spinel Ni3Se4: theory against experiment

Lattice constant a. Measurements give 9.94 Å (trüstedite). Calculations give 9.925 Å with r2SCAN.

Density. Experiment gives 6.65 g/cm³ (trüstedtite). Calculations give 6.74 g/cm³ with r2SCAN+rVV10 and 6.64 g/cm³ with r2SCAN.